RPBE//rev-vdW-DF2 gives CH2NH* dissociation into CH2* and NH* on the Al/Rh-terminated RhAl(110) surface (remark: not checked against measurements) a reaction energy (each species adsorbed separately) of 0.05 eV.

r²SCAN-D4//ωB97X-D3(BJ) gives the gas-phase ion-pair formation e⁻ + MgH(iPr) → MgH⁻ + iPr⁺ + e⁻ (remark: not checked against measurements) a thermochemical threshold energy at 0 K of 8.53 eV.

r2SCAN predicts that an O atom (bonded to 2 Ga and 1 Zn; 3.28 Å from the defect) at an O vacancy holding one H (charge +1; as H on metal; the missing O was bonded to 1 In, 1 Ga and 1 Zn; nearest metals Zn at 2.0 Å, Ga at 2.0 Å, In at 2.5 Å, Ga at 2.7 Å and Ga at 3.1 Å) in a-InGaZnO4 (remark: not checked against measurements; a learned potential made the glass; without the cell's charged background, about 0.2 eV higher per unit of positive charge; with the core hole its sign may differ) has an initial-state O 1s binding-energy shift (relative to its element's mean in the defect-free film) of 0.37 eV and an initial-state O 1s binding-energy shift (relative to the same atom without the defect) of 0.09 eV.

PBE0-D3(BJ) predicts that gaseous Ni(acnac)2 (acnac: 4-methylamino-3-penten-2-onato) (remark: a ground state's spin is unsure) has a Ni-N distance (centre to ligand) of 1.947 Å, a Ni-O distance (centre to ligand) of 1.917 Å, an intrinsic atomic orbital charge on the central Ni of 1.26 e and a Bader charge on the central Ni of 1.24 e.